{"formula": "cubic MgAg(100) with a cubic Mo₃Ge(100) overlayer", "xc": "r2SCAN+rVV10", "work of separation [J/m²]": 2.63, "shortest distance across [Å]": 2.59, "contact potential [eV]": -0.176}
{"formula": "cubic GaP(110) with a cubic ScPtSb(110) overlayer", "xc": "r2SCAN+rVV10", "work of separation [J/m²]": 1.30, "shortest distance across [Å]": 2.42, "interface dipole [eV]": -0.533}
{"formula": "rhombohedral RbHoO₂(101̄4) with a cubic GaP(110) overlayer", "xc": "r2SCAN+rVV10", "work of separation [J/m²]": 0.668, "shortest distance across [Å]": 1.93, "interface dipole [eV]": 3.18}
{"formula": "hexagonal CdS(0001)A with a hexagonal MoS₂(0001) overlayer", "xc": "r2SCAN+rVV10", "work of separation [J/m²]": 0.357, "shortest distance across [Å]": 3.11, "interface dipole [eV]": -0.227}
{"formula": "Fm-3m ScSe(100) on I-42d SiO2(001)", "xc": "r2SCAN+rVV10 with HSE06 band edges", "remark": "this method failed a lab check: a barrier's change between two metals on one substrate", "electron barrier [eV]": 2.78, "hole barrier [eV]": 5.05}
{"formula": "orthorhombic FeAl₆(001) with a cubic Pt(111) overlayer", "xc": "r2SCAN+rVV10", "work of separation [J/m²]": 4.89, "shortest distance across [Å]": 2.42, "contact potential [eV]": 1.20}
{"formula": "P63/mmc Ta3AlC2(0001) on Fm-3m Rb2Te(111)", "xc": "r2SCAN+rVV10", "remark": "this method failed a lab check: work of separation", "work of separation [J/m²]": 1.16}
{"formula": "monoclinic LaNbO₄(221̄)/cubic Ge(111) heterointerface", "xc": "r2SCAN+rVV10 with HSE06 band edges", "valence offset (film less substrate) [eV]": -3.57, "conduction offset (film less substrate) [eV]": 1.02}
{"formula": "orthorhombic NiSi(001)/tetragonal AlInP₂(100) [zincblende (110)] contact", "xc": "r2SCAN+rVV10 with HSE06 band edges", "remark": "this method failed a lab check: a barrier's change between two metals on one substrate", "electron barrier [eV]": 1.33, "hole barrier [eV]": 0.856}
{"formula": "Pm-3m SrMnO3(111) on Fdd2 PtF4(100), fit 2", "xc": "r2SCAN+rVV10", "work of separation [J/m²]": 2.21, "shortest distance across [Å]": 1.95, "interface dipole [eV]": -5.39}
{"formula": "AlSiP", "sg": "R3m", "xc": "DFT (r2SCAN)", "strain at the best match to 4H-SiC(0001) that keeps its symmetry [%]": 7.8, "smallest cell that fits 4H-SiC(0001) within 2% [Å²]": 156, "strain at the best simple match to 4H-SiC(0001) that keeps its symmetry [%]": 20.2, "strain at the best simple match to 4H-SiC(0001) [%]": 20.2}
{"formula": "I4/mcm SrS2(100) on C2/c BiVO4(110)", "xc": "r2SCAN+rVV10 with HSE06 band edges", "valence offset (film less substrate) [eV]": 2.33, "conduction offset (film less substrate) [eV]": 1.57}
{"formula": "PtTeS/WSeS bilayer", "xc": "r2SCAN+rVV10 with HSE06 band edges", "remark": "this method failed a lab check: barrier for holes", "hole barrier from the lower sheet into the upper [eV]": 0.526}
{"formula": "Ca₆N₃ClF₂(011̄4) surface", "sg": "P3̄m1", "xc": "DFT (r2SCAN)", "ionization energy [eV]": 3.18}
{"formula": "B1 TaC", "experiment": "density 14.32 g/cm³ (fcc), cohesive energy 8.46 eV per atom (NaCl type)", "xc": "r2SCAN+rVV10", "density [g/cm³]": 14.50, "energy above competing phases [meV/atom]": -39, "cohesive energy [eV/atom]": 8.75, "states at Fermi level [per eV per atom]": 0.30}
{"formula": "Re impurity in Al at T = 450 K", "xc": "DFT (r2SCAN)", "volume added per dissolved atom [Å³]": -6.20}
{"formula": "TiSi₂(010) (Cmcm)/orthorhombic BiCuS₂(100) contact", "xc": "r2SCAN+rVV10 with HSE06 band edges", "remark": "this method failed a lab check: a barrier's change between two metals on one substrate", "electron barrier [eV]": 0.457, "hole barrier [eV]": 0.745}
{"formula": "Pt(001)–anatase-structured TiO₂(101) interface", "xc": "r2SCAN+rVV10", "spacing [Å]": 1.87}
{"formula": "ML SnS/Ir(111) interface", "xc": "r2SCAN+rVV10 with HSE06 band edges", "remark": "the sheet didn't stay whole; this method failed a lab check: a barrier's change between two contacts, against spectra", "electron barrier [eV]": 0.950, "hole barrier [eV]": 1.19}
{"formula": "rhombohedral TlBiTe₂(101̄4) with a cubic SmRh(110) overlayer", "xc": "r2SCAN+rVV10", "remark": "this method failed a lab check: work of separation", "work of separation [J/m²]": 1.68}
{"formula": "monoclinic HfS₃(001) with a cubic YNi₂(110) overlayer", "xc": "r2SCAN+rVV10", "remark": "this method failed a lab check: work of separation", "work of separation [J/m²]": 2.98}
{"formula": "GaN–amorphous Al₀.₉Pr₀.₁O₁.₅ interface", "xc": "dielectric-dependent PBE0", "remark": "a learned potential made the glass; 4f levels left out", "calculated insulator gap [eV]": 6.99}
{"formula": "Sc2AlSi2", "sg": "P4/mbm", "case": "(210) surface", "xc": "DFT (r2SCAN)", "work function [eV]": 4.36}
{"formula": "hexagonal Mg(101̄1)/tetragonal FeF₂(101) contact", "xc": "r2SCAN+rVV10 with HSE06 band edges", "remark": "this method failed a lab check: a barrier's change between two metals on one substrate", "electron barrier [eV]": 1.76, "hole barrier [eV]": 1.95}
{"formula": "HfSSe/ZrSe₂ bilayer", "xc": "r2SCAN+rVV10", "binding energy [meV/Å²]": 13.9, "spacing [Å]": 3.41, "interface dipole [eV]": -0.0267}
{"formula": "rhombohedral InSe(0001)/tetragonal HfO₂(101) heterointerface", "xc": "r2SCAN+rVV10 with HSE06 band edges", "valence offset (film less substrate) [eV]": 2.43, "conduction offset (film less substrate) [eV]": -2.75}
{"formula": "hexagonal MoSe₂(0001) with a monoclinic AlNbO₄(001) overlayer", "xc": "r2SCAN+rVV10", "work of separation [J/m²]": 0.293, "shortest distance across [Å]": 3.12, "interface dipole [eV]": 0.333}
{"formula": "P63/mmc MoSe2(0001) on R-3c AlF3(10-11)", "xc": "r2SCAN+rVV10", "work of separation [J/m²]": 0.168, "shortest distance across [Å]": 3.06, "interface dipole [eV]": -0.264}
{"formula": "cubic NaI(100) with a SiO₂(001) (P4₁2₁2) overlayer", "xc": "r2SCAN+rVV10", "work of separation [J/m²]": 0.0480, "shortest distance across [Å]": 2.14, "interface dipole [eV]": 0.576}
{"formula": "C2/m NbAs2(001) on R-3m SrCN2(01-12)", "xc": "r2SCAN+rVV10", "shortest distance across [Å]": 2.17, "interface dipole [eV]": 2.25}
{"formula": "tetragonal Y₂Ge₂O₇(001) with a tetragonal KAlF₄(001) overlayer", "xc": "r2SCAN+rVV10", "shortest distance across [Å]": 2.30}
{"formula": "rhombohedral Ca₂PI(0001)/tetragonal HfO₂(101) heterointerface", "xc": "r2SCAN+rVV10 with HSE06 band edges", "valence offset (film less substrate) [eV]": 2.62, "conduction offset (film less substrate) [eV]": -1.36}